When S₄Tl₂Zn₃(001) (space group #115) (against: water) is calculated with band alignment (HSE06, as a correction to r²SCAN+rVV10), the energy difference E_C − E(H⁺/H₂) at pH 7 (HSE06, vacuum scale) is 1.32 eV, the E(O₂/H₂O) − E_V (HSE06, pH 7) is -1.01 eV and the lower of the HSE06 driving forces for hydrogen and oxygen evolution at pH 7 is -1.01 eV.
When NdTe₄Tl(001) (space group #125) (against: water) is calculated with band alignment (HSE06, as a correction to r²SCAN+rVV10), the energy difference E_C − E(H⁺/H₂) at pH 7 (HSE06, vacuum scale) is 0.90 eV, the E(O₂/H₂O) − E_V (HSE06, pH 7) is -1.54 eV and the lower of the HSE06 driving forces for hydrogen and oxygen evolution at pH 7 is -1.54 eV.
We ran band alignment (HSE06, as a correction to r²SCAN+rVV10) on the (110) surface of zinc-blende AlP (space group F-43m) (against: water) and found that its energy difference E_C − E(H⁺/H₂) at pH 7 (HSE06, vacuum scale) is 0.06 eV, its E(O₂/H₂O) − E_V (HSE06, pH 7) is 0.93 eV and its lower of the HER and OER driving forces at pH 7 for the most stable facet (HSE06) is 0.06 eV.
We ran band alignment (HSE06, as a correction to r²SCAN+rVV10) on AlCuS₂(010) (space group #26) (against: water) and found that its energy difference E_C − E(H⁺/H₂) at pH 7 (HSE06, vacuum scale) is 1.33 eV, its E(O₂/H₂O) − E_V (HSE06, pH 7) is 0.56 eV and its lower of the HER and OER driving forces at pH 7 for the most stable facet (HSE06) is 0.56 eV.